DFT results

We ran r2SCAN on r2SCAN+rVV10 geometries on an N atom (bonded to 3 C and Al) of intact adsorbed AlH3(NEtMe2) on uncovered (111) face of copper (adsorbate coverage of 1.14 per nm²) (remark: at best metastable, as a reacted form is lower) and found that its Bader charge of N (ground state) is -1.27 e.
We ran r2SCAN on HSE06 geometries on a N–Sn defect pair (N_i–Sn_Hf) in monoclinic hafnia (charge +2, spin 1/2, about C1 symmetry, nucleus: Hf with 7 O at 2.06 to 2.27 Å and 1 N at 2.38 Å, 2.38 Å from the atom with the most spin) and found that its net spin on the atom (in its Voronoi cell) is -0.008 electrons.
We ran HSE06 on r2SCAN+rVV10 geometries on Co-doped rocksalt ZnO with 16.7% of the cation sites substituted (fully relaxed, single Zn40Co8O48 SQS) (remark: this method missed its lab check) and found that its calculated band gap (counting any defect levels) is 2.32 eV.
When the reaction Pt(CH3)2(cod)(g) + 11 H2(g) → Pt(s) + 10 CH4(g) (cod: 1,5-cyclooctadiene) is calculated with rev-vdW-DF2 (remark: this method missed its lab check, putting depositions too far uphill), the electronic reaction energy is -9.92 eV, the reaction free energy with each gas at 1 bar (200 °C) is -7.99 eV, the reaction free energy with each gas at 1 bar (300 °C) is -7.90 eV and the reaction free energy with each gas at 1 bar (400 °C) is -7.76 eV.
We ran r2SCAN meta-GGA on the recoil ejection of TiH from the surface of H/TiN(100) at a coverage of 5.6 atoms/nm² on the initially bare surface (collective outward-normal kick to TiH, 4 Ti-N and 1 Ti-H surface bonds, Ti 2.19 Å below the highest atom, 0.71 nm² cell, 0 K) and found that its mean length of its Ti-N bonds to the surface (before the kick) is 2.11 Å, its length of its Ti-H bond to the surface (before the kick) is 2.10 Å, its Ti-H bond length within the group (before the kick) is 1.78 Å, its total Bader charge of the group (before the kick) is 1.22 e, its Bader charge of the kicked Ti (before the kick) is 1.76 e and its mean Bader charge of the H bonded to it (before the kick) is -0.68 e.
When a (0001)-oriented surface of hexagonal CrSi2 (chromium disilicide) in P6222 (C40 phase, 18.9 Å thick slab, relaxed (1×1) surface cell, cleaved across a 2.10 Å interlayer spacing, mixed Cr–Si termination on both faces, Cr atom 0.15 Å below the topmost atom) is calculated with r2SCAN meta-GGA, the outward displacement from the bulk site is -0.07 Å, the lateral displacement from the bulk site is 0.00 Å, the Bader charge is 0.46 e, the shortest Cr-Si distance is 2.401 Å and the atomic magnetic moment is 1.83 μB.
When SiH3N(CH3)2 adsorbed on Ru/Si-terminated CsCl-type RuSi(110) precovered with 12.3 O per nm² (cell cross-section 0.97 nm^2) is calculated with rev-vdW-DF2 (remark: this method missed its lab check on clean surfaces; the surface itself rearranges; the layer rearranges into a lower form than its reference; an adsorbed state may be short-lived; it may split as it lands; the search may have missed a lower arrangement of the layer; may include a further rebuilding of the surface), the adsorption energy (negative if bound) is -0.45 eV.
We ran transition-state theory on r2SCAN+rVV10 on the ligand transfer F* + SiCl3(CH3) → Cl* + SiFCl2(CH3), which hands Cl to a top Mg atom (originally bonded to 5 F) on MgF2(110) facet (1.58 nm^2 surface supercell) (remark: this method missed its lab check on barriers) and found that its log10 of the rate of crossing the barrier in s⁻¹ (from the gas at 1 Torr, per free site, 150 °C) is 0.7, its log10 of the rate of crossing the barrier in s⁻¹ (from the gas at 1 Torr, per free site, 250 °C) is 0.7, its log10 of the rate of crossing the barrier in s⁻¹ (from the gas at 1 Torr, per free site, 350 °C) is 0.7, its log10 of the rate constant of crossing the barrier in s⁻¹ (from the adsorbed state, 150 °C) is 1.9, its log10 of the rate constant of crossing the barrier in s⁻¹ (from the adsorbed state, 250 °C) is 3.8 and its log10 of the rate constant of crossing the barrier in s⁻¹ (from the adsorbed state, 350 °C) is 5.1.
When an O–Se defect pair (O_i–Se_Si) in Si (silicon) (most stable configuration of each charge state) is calculated with r2SCAN meta-GGA, the relaxation volume (charge +1, Fermi level at the valence band top) is 16.7 Å³, the relaxation volume (charge +1, Fermi level at the conduction band bottom) is 13.8 Å³, the slope of the formation energy with tensile biaxial strain in the (001) plane (charge +1, Fermi level at the valence band top, minimum over orientations) is -138 meV/%, the slope of the formation energy with tensile biaxial strain in the (001) plane (charge +1, Fermi level at the valence band top, maximum over orientations) is -107 meV/%, the slope of the formation energy with tensile strain under uniaxial stress along [110] (charge +1, Fermi level at the valence band top, minimum over orientations) is -112 meV/% and the slope of the formation energy with tensile strain under uniaxial stress along [110] (charge +1, Fermi level at the valence band top, maximum over orientations) is -17 meV/%.
When the band of the antisymmetric Mo-F stretch of F bonded to Mo and Ru (mixed with the Ru-F stretch of F bonded to Mo and Ru; skeletal bend at Mo bonded to five F and three Ru; the lower in wavenumber of 2 such; one mode per cell) at the reacting site after the step MoF6 → MoF5* + F* on uncovered (0001) face of ruthenium (supercell cross-section 1.0 nm²) is calculated with GGA-PBEsol (remark: not checked against measurements; the product may have lower forms), the infrared intensity (per cell, field normal to the surface) is 4.8 km/mol.
We ran optB88-vdW on rev-vdW-DF2 geometries on an ordered monolayer of the phosphonic acid C6H7O3P (R-PO(OH)2 → RPO3H* + H*, R = phenyl, H* on a surface anion) on adsorbate-free RuO2(110) (remark: this kind of calculation missed its lab check; r2SCAN+rVV10's magnetism here may be an artefact; at one density or more, not every molecule is bonded to the surface; at one density or more, protons moved, so the layer isn't quite the equation's product; at one density or more, without spin, though the layer may be magnetic) and found that its packing density with the lowest energy per molecule (out of 2.55, 3.4 and 5.1) is 2.55 molecules/nm².
We ran PBEsol (partly with r2SCAN force constants) + T-matrix on Ni on C's site in C in Fd-3m (charge -1, 3 unpaired electrons) (remark: not checked against measurements; leaves out scattering by the defect's spin or reorientation; from a small supercell, whose images affect the defect strongly) and found that its lowest resonant phonon-scattering frequency (sharp or broad, from the scattering phase shifts) is 7.8 THz.
We ran HSE06 on r2SCAN geometries on an O atom (bonded to 2 In and 1 Ga; 2.80 Å from the defect) at an O vacancy holding two H (charge 0; as two H on metals; the missing O was bonded to 2 In and 1 Ga; nearest metals Ga at 1.9 Å, In at 2.0 Å, In at 2.1 Å, In at 3.4 Å and In at 3.8 Å) in non-crystalline In-Ga oxide of metal composition In:Ga = 2:1 (remark: such values missed their lab check; a learned potential made the glass; the structure isn't a minimum in HSE06; includes a lasting rearrangement of the glass) and found that its quadrupole coupling C_Q of ¹⁷O is 5.30 MHz.
When vacancy-compensated La-doped Pca2₁ HfO2, La on 6.25% of cation sites and vacancies on 1.56% of O sites ((111)-oriented film at +2% epitaxial strain, biaxial, one Hf30La2O63 special quasirandom structure, uniform switching through the Pbcm phase, oxygen ions passing through the cation planes) is calculated with r2SCAN+rVV10, the volume per cation site (at the transition state) is 33.98 Å³ and the calculated band gap (at the transition state) is 4.03 eV.
When the nearest metal to an H on metal at an O vacancy holding one H (charge -1; with two electrons trapped on metals) in amorphous In-Ga-Zn-O (In:Ga:Zn = 3:1:2) is calculated with LAK on r2SCAN geometries (remark: such values missed their lab check; a learned potential made the glass; most sites may ionize in a larger cell; most sites are probably less stable than at charge +1), the size of the quadrupole coupling C_Q of ⁷¹Ga (highest of 4 sites where that is Ga) is 27.2 MHz and the scatter (1σ) of the size of the quadrupole coupling C_Q of ⁷¹Ga (over 4 sites where that is Ga) is 3.0 MHz.
We ran GGA-PBEsol on layered hexagonal (held flat) AlN with Zn on 16.7% of the cation sites and Si on 16.7% of the cation sites (clamped to the wurtzite phase's (0001) plane at -3% biaxial strain, one quasi-random Al32Zn8Si8N48 cell) (remark: not checked against measurements) and found that its energy relative to the wurtzite film is 657.3 meV per formula unit.
When an unsupported (001) film with a thickness of 2.93 nm, made of tetragonal TaAs (tantalum arsenide) in I41md (20-atomic-layer slab, asymmetrically terminated, topmost layer Ta, 300 K, J ∥ lower-σ in-plane <100> axis) is calculated with PBEsol on rescaled r2SCAN geometries (remark: not checked against measurements), the ballistic conductance per width (Fermi level shifted by -0.2 eV) is 12.2 G₀/nm, the ballistic conductance per width (Fermi level shifted by -0.1 eV) is 11.1 G₀/nm, the ballistic conductance per width (Fermi level shifted by +0.1 eV) is 6.07 G₀/nm and the ballistic conductance per width (Fermi level shifted by +0.2 eV) is 5.21 G₀/nm.
We ran r2SCAN meta-GGA on a Ga atom (neighbours O at 1.81, 1.82, 1.82 and 2.01 Å; nearest metal In at 2.85 Å; 2.9 Å from the defect) at an O vacancy (charge +2; the missing O was bonded to 1 In, 2 Ga and 1 Zn; nearest metals Zn at 2.4 Å, Ga at 2.5 Å, In at 2.8 Å, Ga at 2.9 Å and Ga at 3.5 Å) in amorphous In-Ga-Zn-O (In:Ga:Zn = 3:2:1) (remark: such values missed their lab check; a learned potential made the glass) and found that its quadrupole coupling C_Q of ⁷¹Ga is 30.7 MHz and its field-gradient asymmetry η is 0.25.
When the reaction Si-O + H2 → Si-H + H-O of one molecule with one Si-O bond in low-density amorphous SiO2 (average of 3 typical bonds) is calculated with PBE0-D3(BJ) on r2SCAN+rVV10 geometries (remark: barely checked against measurements; the glass is a bond-switching model; probably about 0.2 eV too low, to judge by coupled cluster on molecules; at some sites the attacked bond doesn't fully break), the transition-state energy (relative to the free gas and the empty glass) is 2.50 eV and the activation barrier (from the molecule's lowest state beside the bond) is 2.60 eV.
We ran DFT-LDA on a one-layer AgInP2Se6 sheet adopting the CuInP2S6 structure (downward dipole, relaxed starting from a polar structure) (remark: not checked against measurements) and found that its valence band maximum relative to the vacuum above is -5.466 eV and its conduction band minimum relative to the vacuum above is -4.576 eV.
We ran rev-vdW-DF2 on N/NiAl(110) (single adatom, bare surface) (remark: the same calculation in r2SCAN+rVV10 missed its lab check on barriers) and found that its hopping diffusion barrier in the easiest direction is 1.354 eV.
When the bimolecular gas-phase abstraction step GeH3 + WOF4 → GeH3F + WOF3 is calculated with r2SCAN-D4//ωB97X-D3(BJ) (remark: the same calculation in ωB97M-V missed its lab check on activation energies; the saddle lies below the separated products; strong spin-orbit coupling is left out), the activation enthalpy at 298 K (from separated reactants, doublet path) is 3.6 kJ/mol.
When the polar Pca2₁ phase of HfO2 with 6.25 cat.% Ca and 12.5 cat.% Nb (fully relaxed, single Hf26Nb4Ca2O64 SQS) is calculated with r2SCAN+rVV10 (remark: linear only in small fields), the mean static permittivity (at fixed strain) is 25.5, the static permittivity along the long axis a (at fixed strain) is 20.8, the static permittivity along b (at fixed strain) is 30.5 and the static permittivity along the polar axis c (at fixed strain) is 25.0.
We ran optB88-vdW//rev-vdW-DF2 on O3 on Rh(100) (remark: the same calculation in rev-vdW-DF2 missed its lab check; a stray imaginary mode, so a lower structure may lie near; some starts fell apart, so it may be short-lived) and found that its adsorption energy (negative if bound) is -3.22 eV and its formation energy (against H2O(g) and H2(g)) is 5.30 eV.
When V_O near the interfaces of SiO2 on the two polar faces of 4H-SiC (5.6 Å into the amorphous SiO2 from interface 2, the C face, (000-1), of 4H-SiC against SiO2, total charge 0, reaction: Si-Si + H2O → Si-OH + H-Si) is calculated with r2SCAN meta-GGA (remark: one path at one site in one model; an end point may not be fully relaxed; only H's modes are counted; not checked against measurements), the zero-point correction to the forward barrier (with hydrogen) is -0.159 eV, the zero-point correction to the forward barrier (with deuterium) is -0.112 eV, the zero-point correction to the reverse barrier (with hydrogen) is -0.092 eV, the zero-point correction to the reverse barrier (with deuterium) is -0.065 eV, the zero-point correction to the reaction energy (with hydrogen) is -0.067 eV and the zero-point correction to the reaction energy (with deuterium) is -0.047 eV.
We ran GGA-PBEsol on Sb at the coincidence interface of Cu(111) with Ru(0001) (one solute atom per 0.72 nm², matched at 13:12 surface cells, rotated by 16.1°, Ru strained by -2.7% and -2.7%) (remark: not checked against measurements; an idealized interface, with no sites tried inside the Ru) and found that its segregation energy from a substitutional site in bulk Cu (negative if bound) (most stable site) is -0.46 eV.
When an O atom (bonded to 1 Ga and 2 Zn; 3.51 Å from the defect) at an O vacancy holding two H (charge +2; as one H on metal and a hydroxyl; the missing O was bonded to 1 Ga and 3 Zn; nearest metals Zn at 1.7 Å, Zn at 2.0 Å, Zn at 2.9 Å, Ga at 3.0 Å and Zn at 3.1 Å) in non-crystalline Ga-Zn oxide of metal composition Ga:Zn = 1:2 is calculated with LAK on r2SCAN geometries (remark: such values missed their lab check; a learned potential made the glass; includes a lasting rearrangement of the glass), the quadrupole coupling C_Q of ¹⁷O is 5.08 MHz.
We ran B3LYP-D4/C-PCM with no outer waters on [Co(C2H7NO)2(H2O)2]³⁺ dissolved in water (octahedral, singlet, ligand bound by 2 alcohol OH and 2 amine N, protonated at coordinated alcohol O ×2; ligand, in any protonation state: ethanolamine) and found that its highest harmonic wavenumber is 3782 cm-1.
When CH3(ad) on a Mo(110) slab preloaded with 2.3 acac ligands per nm² (1.75 nm² cell, acac: acetylacetonate) is calculated with rev-vdW-DF2 (remark: the layer has a lower arrangement that the search missed), the shortest bond from adsorbate C to surface Mo is 2.27 Å and the longest C-H bond length within the adsorbate is 1.13 Å.
We ran HISS on Au on Si's site near the interface of SiO2 on Si0.75Ge0.25(001) strained to Si (3.6 Å into the Si0.75Ge0.25 from interface 1) (remark: one site in one model) and found that its transition level above valence band of Si0.75Ge0.25 (0/-1) is 0.41 eV.
We ran r2SCAN+rVV10//rev-vdW-DF2 on atomically adsorbed iodine on C-covered Al3Ta(110) (Al-terminated, initial C coverage 8.6 per nm²) (cell cross-section 1.4 nm^2) (remark: the same calculation in rev-vdW-DF2 missed its lab check on clean surfaces; the surface itself rearranges; the layer rearranges into a lower form than its reference; the layer has a lower arrangement that the search missed; may include a further rebuilding of the surface) and found that its adsorption energy (negative if bound) is -4.07 eV.
When an Y–B defect pair (Y_Hf–B_Si) in zircon-type hafnium silicate (charge 0, Cs symmetry, local vibrational mode: the 3rd highest of 3, in a phonon gap) is calculated with r2SCAN meta-GGA (remark: its lab check passed, but had no case like this), the harmonic wavenumber is 791 cm-1 and the harmonic wavenumber (¹⁰B in place of ¹¹B at the defect's B) is 799 cm-1.